Calculations on Nb2Pd3Cu in P4/mmm with r2SCAN yield a magnitude of C_Q(Cu) of 0.647 MHz and a maximum copper nuclear quadrupole resonance (NQR) frequency of 0.324 MHz.

Calculations on Gd3BiRu4O14 in R-3m with r2SCAN yield a magnitude of C_Q(Bi) of 116 MHz and a maximum bismuth nuclear quadrupole resonance (NQR) frequency of 18.6 MHz.

With r2SCAN, we obtain for LaRh2PdB in P4/mmm a magnitude of C_Q(B) of 0.356 MHz and a maximum boron nuclear quadrupole resonance (NQR) frequency of 0.178 MHz.

Calculations on ScTiPd4Al2 in P4/mmm with r2SCAN yield a magnitude of C_Q(Ti) of 2.51 MHz, a maximum titanium nuclear quadrupole resonance (NQR) frequency of 0.538 MHz, a main component V_zz of the EFG tensor at Pd of 1.45 ×10²¹ V/m², an electric field gradient asymmetry η at the palladium nucleus of 0.06, a magnitude of C_Q(Pd) of 23.1 MHz and a maximum palladium nuclear quadrupole resonance (NQR) frequency of 6.91 MHz.